DFT results

optB88-vdW//rev-vdW-DF2 run on the reaction SiHCl3* → SiCl3* + H* on Si-terminated PtSi(011) (axes b < a < c) precovered with 17.7 Pt per nm², 1.58 nm² cell (remark: the same calculation in rev-vdW-DF2 missed its lab check on clean surfaces' barriers; the saddle is mainly another motion than the bond's breaking) finished: transition-state energy referenced to the vapour-phase reactant = -0.68 eV
rev-vdW-DF2 run on elementary step MoO2Br2* → MoOBr2* + O* on tetragonal MoSi2(112) (Si termination) with N(CH3)2 pre-adsorbed at 4.0 per nm², 1.24 nm² cell (remark: this method missed its lab check on clean surfaces' barriers; the surface itself rearranges; any barrier to entering the layer is left out) finished: transition-state energy referenced to the vapour-phase reactant = -2.25 eV
RPBE//rev-vdW-DF2 run on decomposition of surface-bound NH3 to surface-bound NH2 and H on Ru(0001) with 9.8 coadsorbed CO per nm², 1.02 nm² cell (remark: any barrier to entering the layer is left out) finished: transition-state energy referenced to the vapour-phase reactant = 1.03 eV
r2SCAN+rVV10//rev-vdW-DF2 run on Al(CH3)3* dissociation to Al(CH3)2* + CH3* on CH3-precovered Mo(321) (7.2 CH3 nm⁻²), 1.11 nm² cell (remark: the same calculation in rev-vdW-DF2 missed its lab check on clean surfaces' barriers; the saddle has no imaginary mode on a rigid slab; the layer rearranges into a higher form than its reference, and a lower one may exist; the search may have missed a lower arrangement of the layer) finished: transition-state energy referenced to the vapour-phase reactant = 0.01 eV
optB88-vdW//rev-vdW-DF2 run on reaction Ir(Me-amd)(CO)2* → Ir(CO)2* + Me-amd* on Ir(111) precovered with 7.4 Si per nm², 1.61 nm² cell, Me-amd: N,N'-dimethylacetamidinate (remark: the same calculation in rev-vdW-DF2 missed its lab check on clean surfaces' barriers; the barrier may be far too high, as the path may not begin at the reactant's lowest pose; the path may rise further; only an estimate, as no saddle converged) finished: transition-state energy referenced to the vapour-phase reactant = -1.69 eV
r2SCAN+rVV10//rev-vdW-DF2 run on the reaction HF* → F* + H* on Ru/Si-terminated CsCl-type RuSi(110) precovered with 10.3 F per nm², 0.97 nm² cell (remark: the same calculation in rev-vdW-DF2 missed its lab check on clean surfaces' barriers; the layer has a lower arrangement that the search missed; the barrier may be too high, as the path starts above the reactants' lowest state; the surface itself rearranges; counts from the reactant's rearranged layer; the top may be too high, as its layer is in a higher form than the reactant's; the search may have missed a lower arrangement of the layer; may include a further rebuilding of the surface; the layer is metastable; a lower path, on which other bonds change too, may exist) finished: transition-state energy referenced to the vapour-phase reactant = 1.64 eV
optB88-vdW//rev-vdW-DF2 run on reaction Co(Me-amd)2* → Co(Me-amd)* + Me-amd* on Si-terminated CoSi2(111) precovered with 8.1 H per nm², 1.49 nm² cell, Me-amd: N,N'-dimethylacetamidinate (remark: the same calculation in rev-vdW-DF2 missed its lab check on clean surfaces' barriers; the layer has a lower arrangement that the search missed; the saddle has no imaginary mode on a rigid slab) finished: transition-state energy referenced to the vapour-phase reactant = -3.93 eV
rev-vdW-DF2 run on H transfer to the surface (SiH3N(CH3)2* → SiH2N(CH3)2* + H*) on the Si-terminated TaSi2(10-12) slab with a preadsorbed Br layer of 7.9 atoms nm⁻², 1.53 nm² cell (remark: this method missed its lab check on clean surfaces' barriers; the layer has a lower arrangement that the search missed; the surface itself rearranges; the layer rearranges into a higher form than its reference, and a lower one may exist; may include a further rebuilding of the surface) finished: transition-state energy referenced to the vapour-phase reactant = 0.87 eV
RPBE//rev-vdW-DF2 run on the reaction WF6* → WF5* + F* on Si-terminated tetragonal WSi2(112) precovered with 6.4 Cl per nm², 1.24 nm² cell (remark: the layer has a lower arrangement that the search missed; the surface itself rearranges; may include a further rebuilding of the surface) finished: transition-state energy referenced to the vapour-phase reactant = 0.87 eV
rev-vdW-DF2 run on SiH3Cl* → SiH2Cl* + H* on Si-terminated C54-TiSi2(111) with preadsorbed CH3CH(CH3)O at 4.4 nm⁻², 1.36 nm² cell (remark: this method missed its lab check on clean surfaces' barriers; the layer has a lower arrangement that the search missed; the surface itself rearranges; counts from the reactant's rearranged layer; the top may be too high, as its layer is in a higher form than the reactant's; the search may have missed a lower arrangement of the layer; any barrier to entering the layer is left out) finished: transition-state energy referenced to the vapour-phase reactant = 0.26 eV
optB88-vdW//rev-vdW-DF2 run on reaction Al(CH3)3* → Al(CH3)2* + CH3* on Al/Sc-terminated Al3Sc(111) precovered with 2.5 (MeCp) per nm², 2.03 nm² cell (remark: the same calculation in rev-vdW-DF2 missed its lab check on clean surfaces' barriers; the surface itself rearranges; the layer rearranges into a higher form than its reference, and a lower one may exist; may include a further rebuilding of the surface; any barrier to entering the layer is left out) finished: transition-state energy referenced to the vapour-phase reactant = -0.24 eV
optB88-vdW//rev-vdW-DF2 run on reaction Rh(acac)(cod)* → Rh(acac)* + cod* on Rh(111) precovered with 5.7 NH per nm², 1.57 nm² cell, acac: acetylacetonate, cod: 1,5-cyclooctadiene (remark: the same calculation in rev-vdW-DF2 missed its lab check on clean surfaces' barriers; any barrier to entering the layer is left out; only an estimate, as no saddle converged) finished: transition-state energy referenced to the vapour-phase reactant = 0.32 eV
r2SCAN+rVV10//rev-vdW-DF2 run on (hexafluoroacetylacetonato)(1,5-cyclooctadiene) Cu H-loss step Cu(hfac)(cod)* → Cu(cyclo[CCH2CH2CHCHCH2CH2CH])(hfac)* + H* on Al-terminated θ-CuAl2(001) precovered with 3.8 C2H5 per nm², 1.83 nm² cell, cod: 1,5-cyclooctadiene, hfac: hexafluoroacetylacetonate (remark: the same calculation in rev-vdW-DF2 missed its lab check on clean surfaces' barriers; the barrier may be too high, as the path starts above the reactants' lowest state; the surface itself rearranges; the layer rearranges into a higher form than its reference, and a lower one may exist) finished: transition-state energy referenced to the vapour-phase reactant = -1.23 eV
RPBE//rev-vdW-DF2 run on the reaction Al(N(CH3)2)2(EtCp)* → Al(N(CH3)2)(EtCp)* + N(CH3)2* on Al-terminated Ni2Al3(10-11) (remark: the barrier may be far too high, as the path may not begin at the reactant's lowest pose) finished: transition-state energy referenced to the vapour-phase reactant = -0.42 eV
optB88-vdW//rev-vdW-DF2 run on the reaction SiCl4* → SiCl3* + Cl* on Si-terminated NiSi2(111) precovered with 1.7 PF3 per nm², 1.15 nm² cell (remark: the same calculation in rev-vdW-DF2 missed its lab check on clean surfaces' barriers; any barrier to entering the layer is left out; only an estimate, as no saddle converged) finished: transition-state energy referenced to the vapour-phase reactant = -0.16 eV
optB88-vdW//rev-vdW-DF2 run on *Si3H8 decomposition to *SiH3SiH2 + *SiH3 over the Si-terminated (10-12) facet of NbSi2 already covered by 16.9 Nb adatoms per nm², 1.53 nm² cell (remark: the same calculation in rev-vdW-DF2 missed its lab check on clean surfaces' barriers; the surface itself rearranges; the layer rearranges into a lower form than its reference; the layer is metastable; only an estimate, as no saddle converged; a reactant or product has no intact minimum) finished: transition-state energy referenced to the vapour-phase reactant = -2.38 eV
r2SCAN+rVV10//rev-vdW-DF2 run on Cl transfer to the surface (MoOCl4* → MoOCl3* + Cl*) on the Si-terminated Mo3Si(110) slab with a preadsorbed H layer of 14.8 atoms nm⁻², 1.35 nm² cell (remark: the same calculation in rev-vdW-DF2 missed its lab check on clean surfaces' barriers; the saddle has no imaginary mode on a rigid slab; the layer rearranges into a higher form than its reference, and a lower one may exist; any barrier to entering the layer is left out) finished: transition-state energy referenced to the vapour-phase reactant = -3.42 eV
optB88-vdW//rev-vdW-DF2 run on reaction AlH3(N(CH3)3)* → AlH3* + N(CH3)3* on Al/Ir-terminated IrAl(110) precovered with 2.9 CH2CHCH2 per nm², 1.02 nm² cell (remark: the same calculation in rev-vdW-DF2 missed its lab check on clean surfaces' barriers; the barrier may be far too high, as the path may not begin at the reactant's lowest pose; only an estimate, as no saddle converged) finished: transition-state energy referenced to the vapour-phase reactant = -2.09 eV, transition-state energy relative to that on the clean surface, both referenced to the gas phase = 0.52 eV
rev-vdW-DF2 run on the reaction AlH(CH3)2* → Al(CH3)2* + H* on Al-terminated Al3Ti(110) precovered with 10.0 Cl per nm², 1.4 nm² cell (remark: this method missed its lab check on clean surfaces' barriers; the layer has a lower arrangement that the search missed; the barrier may be far too high, as the path may not begin at the reactant's lowest pose; the saddle has no imaginary mode on a rigid slab; the surface itself rearranges; may include a further rebuilding of the surface; any barrier to entering the layer is left out) finished: transition-state energy referenced to the vapour-phase reactant = -0.96 eV
r2SCAN+rVV10//rev-vdW-DF2 run on the reaction NiCl2* → NiCl* + Cl* on Ni-terminated δ-Ni2Si(100) (axes b < a < c) precovered with 13.4 Si per nm², 1.05 nm² cell (remark: the same calculation in rev-vdW-DF2 missed its lab check on clean surfaces' barriers; the saddle is mainly another motion than the bond's breaking) finished: transition-state energy referenced to the vapour-phase reactant = -3.22 eV, transition-state energy relative to that on the clean surface, both referenced to the gas phase = 0.25 eV
optB88-vdW//rev-vdW-DF2 run on TaI5(ads) → TaI4(ads) + I(ads) on Al-terminated Al3Ta(110), CH3-precovered at 7.2 nm⁻², 1.4 nm² cell (remark: the same calculation in rev-vdW-DF2 missed its lab check on clean surfaces' barriers; the layer has a lower arrangement that the search missed; the layer rearranges into a higher form than its reference, and a lower one may exist; any barrier to entering the layer is left out; only an estimate, as no saddle converged) finished: transition-state energy referenced to the vapour-phase reactant = -0.50 eV
optB88-vdW//rev-vdW-DF2 run on reaction Rh(CH2CHCH2)(CO)2* → Rh(CO)2* + CH2CHCH2* on Si-terminated MnP-type RhSi(011) (axes b < a < c) precovered with 12.6 H per nm², 1.58 nm² cell (remark: the same calculation in rev-vdW-DF2 missed its lab check on clean surfaces' barriers; the surface itself rearranges; the layer rearranges into a higher form than its reference, and a lower one may exist; only an estimate, as no saddle converged) finished: transition-state energy referenced to the vapour-phase reactant = -1.09 eV, transition-state energy relative to that on the clean surface, both referenced to the gas phase = 1.58 eV
RPBE//rev-vdW-DF2 run on reaction NiCp(NO)* → Ni(Cp)* + NO* on Ni/Si-terminated NiSi(111) precovered with 2.6 N(CH3)2 per nm², 1.16 nm² cell (remark: the layer rearranges into a higher form than its reference, and a lower one may exist) finished: transition-state energy referenced to the vapour-phase reactant = 0.88 eV, transition-state energy relative to that on the clean surface, both referenced to the gas phase = 1.90 eV
RPBE//rev-vdW-DF2 run on reaction Al(acac)Cl2* → Al(acac)Cl* + Cl* on Al-terminated NiAl(100), acac: acetylacetonate finished: transition-state energy referenced to the vapour-phase reactant = -1.51 eV